rhombohedral GaTlPAs (space group #160); DFT-LDA; elastic constant C44: 30.40 GPa; Poisson's ratio (Hill average): 0.282; longitudinal speed of sound in a polycrystal: 4.165 km/s; transverse speed of sound in a polycrystal: 2.294 km/s; elastic Debye temperature: 263.1 K
cubic intermetallic NbMo (space group #221); optB88-vdW (remark: without LO-TO splitting); top optical phonon: 246 cm⁻¹